α-Nb₂C (No. 62) | PBEsol | compression modulus 240 GPa